Computed values

- C49 TiSi2 (space group Cmcm), (001) surface, 3.6 Å film: DFT-PBEsol DOS near E_F (about ±0.2 eV) 0.758 states/eV per atom
- NbNiSi(1 0 1) (space group P42/mmc), 13.2 Å film: DFT-PBE workfunction 3.47 eV
- Sc2GaN3 (space group Immm): WC calculated min. direct gap 1.663 eV
- NaLiNb2O6 (space group R3): HSE06@PBE calculated E_g 5.13 eV
- InBi (space group P4/nmm): DFT (LDA) (remark: doubtful) mean Fermi speed 6.471 10⁵ m/s
- GeH, sheet: rSCAN E_vac − E_VBM 5.12 eV
- NbAs2 (space group C2/m): MS2 DOS near E_F (about ±0.2 eV) 0.085 states/eV per atom
- HfTi3N4Cl4 (space group Cmm2): PBE+D3(BJ) cell parameter a 6.618 angstrom, lattice parameter b 7.957 angstrom, c lattice constant 7.830 angstrom, ρ 4.188 g/cm3, avg. NN distance r_NN 2.158 angstrom, mean layer spacing 7.830 angstrom
- ordered CdTe0.125Se0.875 (space group P3m1): DFT-PBE ΔH_mix relative to CdTe (P63mc) and CdSe (P63mc) 5.560 meV per atom, hole effective mass (harmonic mean over directions) 0.164 m_e
- ordered GaP0.25As0.75 (space group I-42m), neutral arsenic-site vacancy (site 2 of 2), 32-atom cell, from the pure elements: RPBE (remark: doubtful: it includes the strain energy of another functional's geometry) energy of formation 2.87 eV
- ZnO (space group Imm2), nitrogen replacing oxygen, under -4.5% of biaxial strain in the (110) plane, 25% N: hybrid DFT (HSE06) (remark: doubtful) net spin magnetization integrated over the cell 1 Bohr magnetons
- Ga4PAs2Sb(0 1 0) (space group Cm), 4.1 Å film: DFT-PBE calculated E_g 1.42 eV